At the r²SCAN level, tantalum at the coincidence-lattice interface of iridium (111) with the oxygen-terminated (0001) face of α-quartz SiO2 (substituting on the most compressed Ir site, one solute atom per 0.83 nm², matched at 13:4 surface cells, rotated by 13.9°, SiO2 strained by -0.4% and -0.4%) (remark: not checked against measurements; an idealized interface, with no sites tried inside the SiO2; the partner has distorted; may depend strongly on the coverage) shows an impurity segregation energy with respect to the substitutional position in bulk Ir (negative = attractive) of -1.19 eV. At the RPBE level, W at the Ir(111)/α-Al2O3(0001) coincidence interface with Al-terminated α-Al2O3 (one solute per 0.77 nm² of interface, lattice-matched at 3:1 surface cells with a 30° twist, mismatch strain of -1.1% and -1.1% taken up by Al2O3) (remark: not checked against measurements; an idealized interface, with no sites tried inside the Al2O3; the cell's two interfaces act on each other across the thin layer) shows a solute binding energy at the most stable site relative to a substitutional site in bulk Ir, negative if bound of -0.36 eV. At the r²SCAN level, Ru at the Σ9 (114)[1-10] symmetric tilt grain boundary in fcc Ir (substituting for Ir 0.9 Å from the boundary plane, one solute atom per 1.25 nm²) (remark: this method missed its lab check) shows an impurity segregation energy with respect to the substitutional position in bulk Ir (negative = attractive) of 0.02 eV. At the r²SCAN level, Ru at the Ir(111)/TaN(0001) coincidence interface with Ta-terminated WC-type TaN (substituting on the most compressed Ir site, one solute atom per 1.02 nm², matched at 16:13 surface cells, rotated by 13.9°, TaN strained by 2.7% and 2.7%) (remark: not checked against measurements; an idealized interface, with no sites tried inside the TaN) shows an impurity segregation energy with respect to the substitutional position in bulk Ir (negative = attractive) of 0.05 eV. At the RPBE level, Al at the coincidence interface of Ir(111) with N-terminated wurtzite AlN(000-1) (one solute atom per 0.77 nm², matched at 4:3 surface cells, rotated by 30°, AlN strained by 1% and 1%) (remark: not checked against measurements; an idealized interface, with no sites tried inside the AlN) shows a solute binding energy at the most stable site relative to a substitutional site in bulk Ir, negative if bound of -0.68 eV. According to PBEsol, Ag at the coincidence interface of Ir(111) with β-Si3N4(0001) (one solute atom per 1.60 nm², matched at 25:3 surface cells, rotated by 30°, Si3N4 strained by 3.2% and 3.2%) (remark: not checked against measurements; an idealized interface, with no sites tried inside the Si3N4) has a solute binding energy at the most stable site relative to a substitutional site in bulk Ir, negative if bound of -1.39 eV. At the PBEsol level, interfacial Ru in the Ir(111)/bcc-Ta(110) coincidence-lattice supercell (one solute per 0.77 nm² of interface, lattice-matched at 6:5 surface cells with a 19.5° twist, mismatch strain of 0.8% and -1.3% taken up by Ta) (remark: not checked against measurements; an idealized interface, with no sites tried inside the Ta) shows a solute binding energy at the most stable site relative to a substitutional site in bulk Ir, negative if bound of 0.03 eV. According to PBEsol, Ta at the coincidence interface of Ir(111) with N-terminated TiN(111) (one solute atom per 1.02 nm², matched at 16:13 surface cells, rotated by 13.9°, TiN strained by 0.8% and 0.8%) (remark: not checked against measurements; an idealized interface, with no sites tried inside the TiN) has a solute binding energy at the most stable site relative to a substitutional site in bulk Ir, negative if bound of -1.75 eV.